First-principles data

| crystal | space group | method | electron effective mass [m_e] |
|---|---|---|---|
| orthorhombic Mg<sub>2</sub>ZrO<sub>4</sub> | Pbam | DFT (LDA) | 1.13 |
| orthorhombic Rb<sub>2</sub>Na<sub>2</sub>MgZn<sub>3</sub>P<sub>4</sub> | Fmm2 | TASK | 0.30 |